## I41/amd Mo2N(001) on Fm-3m CaO(100)
r2SCAN+rVV10 results
remark: this method failed a lab check: work of separation
work of separation (WoS): 0.93 J/m2

## Fd3̄m YRh₂ (100)/Immm LiC (011)
r2SCAN+rVV10 results
remark: this method failed a lab check: work of separation
work of separation (WoS): 1.87 J/m2